DFT results

Hf2Ti4C3P3 [C2/c, No. 15]
functional: r²SCAN
occupied P 3p band centre relative to EF: -3.36 eV